1. HfTiCSb [P6̄m2]: HSE03+SOC density of states N(E) averaged over approximately EF ± 0.2 eV 0.482 states/eV per atom